Calculated properties

r2SCAN meta-GGA gives C15b ZrCu5 an elastic constant (C11) of 230 GPa, an elastic constant (C12) of 119 GPa and an elastic constant (C44) of 73.2 GPa.
r2SCAN meta-GGA predicts that monoclinic Ge3 Si1 Zr4 (Pm) has an elastic constant (C44) of 132 GPa, an elastic constant (C55) of 82.8 GPa, an elastic constant (C66) of 57.5 GPa, an elastic constant (C15) of 0.8 GPa, an elastic constant (C25) of 1.6 GPa and an elastic constant (C35) of 2.9 GPa.
r2SCAN meta-GGA predicts that NaNbS6 (Cc) has an elastic constant (C11) of 28.4 GPa, an elastic constant (C12) of 16.4 GPa, an elastic constant (C13) of 18.1 GPa, an elastic constant (C22) of 30.5 GPa, an elastic constant (C23) of 13.8 GPa and an elastic constant (C33) of 69.9 GPa.
r2SCAN meta-GGA predicts that orthorhombic La1 O9 Ta3 (Pnma) has an elastic constant (C44) of 74.0 GPa, an elastic constant (C55) of 109 GPa and an elastic constant (C66) of 99.8 GPa.
r²SCAN+rVV10 predicts that triclinic C16H11OCl (P1) has an elastic constant (C45) of -2.6 GPa, an elastic constant (C46) of 0.5 GPa and an elastic constant (C56) of 0.5 GPa.
r2SCAN meta-GGA predicts that monoclinic Mg2 Na3 S6 Sb1 (C2/m) has an elastic constant (C44) of 29.2 GPa, an elastic constant (C55) of 30.8 GPa, an elastic constant (C66) of 37.9 GPa, an elastic constant (C15) of -3.9 GPa, an elastic constant (C25) of 4.3 GPa and an elastic constant (C35) of 0.0 GPa.
r2SCAN meta-GGA predicts that FePd6Au2 (C2/m) has an elastic constant (C44) of 75.1 GPa, an elastic constant (C55) of 45.6 GPa, an elastic constant (C66) of 79.5 GPa, an elastic constant (C15) of 21.3 GPa, an elastic constant (C25) of -2.3 GPa and an elastic constant (C35) of -30.4 GPa.
r2SCAN meta-GGA predicts that trigonal As6 Ca10 O24 Se1 (P-3) has an elastic constant (C11) of 128 GPa, an elastic constant (C12) of 54.0 GPa, an elastic constant (C13) of 56.4 GPa, an elastic constant (C33) of 159 GPa, an elastic constant (C44) of 40.1 GPa and an elastic constant (C14) of 0.8 GPa.
r²SCAN+rVV10 gives orthorhombic Cs1 Hg1 Se3 Y1 (Cmcm) an elastic constant (C44) of 12.1 GPa, an elastic constant (C55) of 20.2 GPa and an elastic constant (C66) of 16.1 GPa.
r2SCAN meta-GGA gives Mo2Ni3P (P63/mmc) an elastic constant (C11) of 456 GPa, an elastic constant (C12) of 169 GPa, an elastic constant (C13) of 171 GPa, an elastic constant (C33) of 518 GPa and an elastic constant (C44) of 126 GPa.
r2SCAN meta-GGA predicts that LiYP4O12 (C2/c) has an elastic constant (C44) of 23.1 GPa, an elastic constant (C55) of 38.4 GPa, an elastic constant (C66) of 37.0 GPa, an elastic constant (C15) of 12.8 GPa, an elastic constant (C25) of -1.8 GPa and an elastic constant (C35) of 14.0 GPa.
r2SCAN meta-GGA gives hexagonal Mn3 Si1 Ta2 (P6_3/mmc) an elastic constant (C11) of 387 GPa, an elastic constant (C12) of 96.8 GPa, an elastic constant (C13) of 110 GPa, an elastic constant (C33) of 409 GPa and an elastic constant (C44) of 117 GPa.